DFT (r2SCAN) predicts that BaNiNpS3 (Cmcm, orthorhombic) has a magnetisation μ0M of 0.26 T. DFT (r2SCAN) gives LaNiZn11 (C2/m) a ρ × λ (worst axis) of 17.3 ×10⁻¹⁶ Ω m². DFT (r2SCAN) gives KFeTiS3 (Cmcm) a mean Bader charge on potassium atoms of 0.83 e, a mean Bader charge on iron atoms of 0.92 e, a mean Bader charge on titanium atoms of 1.69 e and a mean Bader charge on sulfur atoms of -1.15 e. r2SCAN+rVV10 predicts that C13H14Br2Ti (C2/c, monoclinic) has a minimum C–H interatomic distance of 1.08 Å, a shortest C–C distance of 1.40 Å, a minimum Ti–C interatomic distance of 2.33 Å and a minimum Ti–Br interatomic distance of 2.51 Å.